Simulation summary

Within PBE0-D3(BJ)//ωB97X-D3(BJ), the pre-reactive complex for gas-phase ligand exchange between HfH2Cl2 and AlH3 to form HfH3Cl and AlH2Cl (singlet state) (remark: not checked against measurements) is found to have an enthalpy at 298 K with respect to the infinitely separated reactants of -178.7 kJ/mol.